Simulation summary

Compound & Symmetry & Method & Result \\
\hline
Fe4Ni & C2/m & EAM (force field) & lowest zone-centre optic mode frequency (negative when imaginary) 127.5 cm-1 \\
ordered CoGe0.4Si0.6 & C2/m, monoclinic & PET-OMat-S (machine-learned potential) & lowest zone-centre optic mode frequency (negative when imaginary) 78.99 cm-1 \\
InAlO3 & R3c & GGA-PBEsol & lowest zone-centre optic mode frequency (negative when imaginary) 145.8 cm-1; orientationally averaged electronic relative permittivity εr,∞ 4.191 \\
N5Sc4Y & I4/m, tetragonal & MACE-MPA-0 (machine-learned potential) & lowest zone-centre optic mode frequency (negative when imaginary) 195.0 cm-1 \\
Co2Fe3Pt & P4/mmm, tetragonal & GGA-PBE & lowest zone-centre optic mode frequency (negative when imaginary) 77.16 cm-1 \\
CoNiSi2Ti2 & Pmn21, orthorhombic & PET-OMat-S (machine-learned potential) & lowest zone-centre optic mode frequency (negative when imaginary) 139.8 cm-1 \\
ordered Ga0.5Al0.5P0.5Sb0.5 & R3m, rhombohedral & GGA-PBEsol & lowest zone-centre optic mode frequency (negative when imaginary) 51.47 cm-1 \\
Co2Cu & I4/mmm & EAM (force field) & lowest zone-centre optic mode frequency (negative when imaginary) 161.1 cm-1 \\
ordered YSc0.5Al0.5N2 & R3m, rhombohedral & PET-OMAD-S (machine-learned potential) & lowest zone-centre optic mode frequency (negative when imaginary) 115.3 cm-1 \\
CrMo3N4 & P-3m1, trigonal & GGA-PBEsol & lowest zone-centre optic mode frequency (negative when imaginary) 134.5 cm-1 \\
ordered WSi0.5Ge1.5 & Amm2, orthorhombic & PET-MAD-S 1.6 (machine-learned potential) & lowest zone-centre optic mode frequency (negative when imaginary) 137.3 cm-1 \\
Zr2SnSiO8 & I-4m2 & rigid-ion Morse (force field) & lowest zone-centre optic mode frequency (negative when imaginary) -79.86 cm-1 \\
MnCoPtNi & Pmm2 & SevenNet-l3i5 (machine-learned potential) & lowest zone-centre optic mode frequency (negative when imaginary) 108.8 cm-1 \\
BeS3SeZn3 & R3m, rhombohedral & PET-MAD-S 1.6 (machine-learned potential) & lowest zone-centre optic mode frequency (negative when imaginary) 55.42 cm-1 \\
C4MoSi3 & P3m1, trigonal & MACE-MPA-0 (machine-learned potential) & lowest zone-centre optic mode frequency (negative when imaginary) 113.4 cm-1 \\
AgCuSn & I4/mmm, tetragonal & GGA-PBEsol & lowest zone-centre optic mode frequency (negative when imaginary) 66.28 cm-1 \\
AsGaNi2 & Pmc21, orthorhombic & GGA-PBE & lowest zone-centre optic mode frequency (negative when imaginary) 88.05 cm-1 \\
PbCdSSe & P3m1 & PET-MAD-S 1.6 (machine-learned potential) & lowest zone-centre optic mode frequency (negative when imaginary) 41.90 cm-1 \\
PdPt5Ge3 & Amm2 & PET-OMat-S (machine-learned potential) & lowest zone-centre optic mode frequency (negative when imaginary) 41.85 cm-1 \\
aluminum niobate (AlNbO4) & Pnc2, orthorhombic & GGA-PBEsol & lowest zone-centre optic mode frequency (negative when imaginary) 144.1 cm-1 \\
ordered In0.5Ga0.5Sb & P3m1, trigonal & LDA & lowest zone-centre optic mode frequency (negative when imaginary) 31.94 cm-1 \\
MoN2Ti & P-3m1, trigonal & PET-OMAD-S (machine-learned potential) & lowest zone-centre optic mode frequency (negative when imaginary) 202.7 cm-1 \\
Al4CuPt & P4/mmm, tetragonal & PET-MAD-S 1.6 (machine-learned potential) & lowest zone-centre optic mode frequency (negative when imaginary) 130.1 cm-1 \\
ordered In0.5Ga0.5S & R3m, rhombohedral & PBE+D3(BJ) & lowest zone-centre optic mode frequency (negative when imaginary) 56.51 cm-1 \\